DFT results

Pt2Fe3 (space group I4/mmm); PET-OMat-S (machine-learned potential); formation energy -0.15 eV per atom
BaPtAuAsSb (space group P4/nmm); WC (remark: doubtful: it includes the strain energy of another functional's geometry); formation energy -0.73 eV per atom